First-principles data

DFT (r2SCAN) run on CsPb2Nb3O10 (space group #123) finished: E_form = -2.5 eV per atom
r2SCAN+D4 run on tetradymite-type Bi2Te2Se (space group R-3m) finished: total magnetic moment per atom = 0.0 μ_B/atom